compound & symmetry & system & theory & remark & Franck–Condon relaxation energy in charge state +2 after a vertical transition from charge state +1 [eV] & S (q = +2, from the q = +1 geometry) & ħω_eff, charge state q = +2, along the +2/+1 configuration coordinate [meV] & Franck–Condon relaxation energy in charge state +1 after a vertical transition from charge state +2 [eV] & S (q = +1, from the q = +2 geometry) & ħω_eff, charge state q = +1, along the +2/+1 configuration coordinate [meV] \\
\hline
β-Ga2O3 & C2/m & As on O's site, on the O site with 3 Ga neighbours at a mean 1.87 Å, net spin 1 μB at charge +2 and 0 μB at charge +1, in a metastable form at charge +2 & HISS & one charge is never the lowest (negative U); such values missed their lab check & 1.14 & 34 & 28 & 1.38 & 36 & 34 \\